At the DD-r²SCAN level, a defect pair of Be at the Al position and H at an interstitial site in wurtzite AlN (most stable configuration of each charge state) (remark: the pair may not be bound; not checked against measurements) shows a lowest eigenvalue of the elastic dipole tensor in charge state -2, with the Fermi level at the VBM (positive for lattice expansion) of -7.8 eV, a second-largest principal value of the elastic dipole tensor P_ij at q = -2 with the Fermi level at the valence band edge (positive sign for expansion) of 6.5 eV and a maximum eigenvalue of the elastic dipole tensor P_ij for q = -2 and E_F = E_VBM (positive = expansive) of 6.9 eV.
According to HSE06 hybrid DFT, interstitial N next to interstitial N in 4H-SiC in P63mc (in its lowest form at each charge) (remark: not checked against measurements) has a lowest eigenvalue of the elastic dipole tensor in charge state 0 (positive for lattice expansion) of 9.7 eV, a median of the three elastic dipole tensor eigenvalues for the defect with charge 0 (positive when the crystal tends to expand) of 17.8 eV and a highest principal component of the elastic dipole tensor, P_max (charge state 0, positive for expansion of the host) of 52.1 eV.